First-principles data

We ran BLYP on a Zr$_{5}$GaSn$_{2}$(100) slab in I4/mcm (11.1 Å film) and found that its work function φ is 3.3 eV.
We ran r²SCAN on Sc substituting for Mo in MoN in P3m1 (1 in 18) and found that its lattice parameter a is 2.870 Å, its unit-cell parameter c is 2.836 Å, its average distance from the impurity site to the 6 nearest atoms is 2.211 Å and its relative change in mean atomic volume is 0.374 %.
When La$_\text{Sc}$ in ScSb$_{3}$S$_{6}$ in P2$_{1}$/m (1 in 4) is calculated with rVV10, the energy of substitution is -1.1 eV.
When VSnS$_{4}$ in Imma is calculated with LDA, the electronic density of states near the Fermi level (within about 0.4 eV) is 0.578 states/eV per atom, the near-E$_{F}$ spin polarization is 37.38 % and the largest atomic spin magnetic moment is 0.784 μ_B.
When the (100) surface of Rb2PdSe2 in Immm (5.7 Å film) is calculated with GGA-PBEsol, the surface energy σ is 0.7 J m-2.
We ran HSE on La$_{2}$Ni$_{3}$Pd$_{4}$ in Fmmm and found that its electronic density of states near the Fermi level (within about 0.4 eV) is 0.449 states/eV per atom.
When a Nb$_{8}$Co(100) slab in I4/mmm (9.6 Å film) is calculated with r²SCAN (remark: doubtful: the cells may be in different spin or electronic states, so their differences needn't come from the stated change), the surface energy σ is 2.5 J m-2.
When an ordered Ta$_{1.5}$Nb$_{0.5}$Mo(110) slab in P4/mmm (4.5 Å film) is calculated with GGA-PBEsol, the work function φ is 4.6 eV.
We ran GGA-PBEsol on VCo2NiSi5 in Imm2 and found that its electronic density of states near the Fermi level (within about 0.2 eV) is 0.280 states/eV per atom.
We ran N12-SX on Sc2GeS in R-3m and found that its electronic density of states near the Fermi level (within about 0.4 eV) is 0.203 states/eV per atom.
When Se$_\text{Te}$ (site 2 of 2) in RbScTe$_{2}$ in R3m (1 in 14) is calculated with GGA-PBEsol, the energy of substitution is -0.6 eV.
When Cd$_{2}$ZnS$_{2}$Te in Cm is calculated with LDA, the calculated minimum vertical band gap is 0.297 eV.